Calculated properties

* pristine Cu(111), full inhibitor layer of benzotriazole (bound by benzotriazole → C6H4N3* + ½ H2), 1.48 nm² slab cell, inhibitor loading 4.7 molecules/nm²: r²SCAN+rVV10 mean length of the N-Cu bonds to the surface 2.02 Å, mean Bader charge of a molecule's largest adsorbed fragment -0.60 e, change in the cell's dipole moment from the uninhibited surface (positive if its positive end points outward) 0.99 e Å